formula & case & theory & ¹³C hyperfine A-tensor eigenvalue closest to zero [MHz] & ¹³C hyperfine principal value A_2 (intermediate in magnitude) [MHz] & A(¹³C) principal value (largest in magnitude) [MHz] & core spin-polarisation contribution to the ¹³C Fermi contact term [MHz] \\
\hline
4H-SiC & Mo_Si defect, 4H polytype, charge +1, spin 1/2, on the quasi-cubic site of Si, about Cs symmetry, nucleus: C with 4 Si at 1.88 to 1.89 Å, 4.84 Å from the atom with the most spin, mean of 2 alike & HSE06 & 1.82 & 1.83 & 3.30 & -0.30 \\